Simulation summary

MoRh (space group P4/mmm)
functional: r2SCAN meta-GGA
computed band-gap energy: 0.00 eV
experiment: MoRh (phase not stated): band gap 0 eV (a metal, no gap)

RbAuSe (rubidium gold selenide) (space group Cmcm, no. 63), +2.4% (100) biaxial strain
functional: PW91
computed band-gap energy: 1.67 eV

Sr2ZrSnO6 (space group I4/m)
functional: GGA-PBEsol
computed band-gap energy: 4.09 eV

Sn2TeS (space group P4/mmm), on the lattice of Pb2TeS
functional: r2SCAN meta-GGA
computed band-gap energy: 0.00 eV